{"compound": "antifluorite Li2Se", "space_group": "No. 225", "system": "+1.5% biaxial strain in the (110) plane, other dimensions held", "method": "DFT (PBE)", "lowest optical phonon at the zone centre (negative if imaginary) [cm⁻¹]": 250.1, "mean electronic relative permittivity": 4.329, "long-wavelength refractive index (mean over directions)": 2.081}
{"compound": "K2FCl", "space_group": "P4/mmm", "method": "PBE+D3(BJ)", "calculated smallest direct gap [eV]": 5.104}